When monoclinic Lu$_2$ZnO$_4$ (C2/m) (calculated at 300 K) is calculated with DFT-r2SCAN, the frequency at which the normalised accumulated lattice thermal conductivity for 100 nm crystallites reaches 50% is 62 cm-1 and the frequency at which the normalised accumulated lattice thermal conductivity for 100 nm crystallites reaches 90% is 300 cm-1.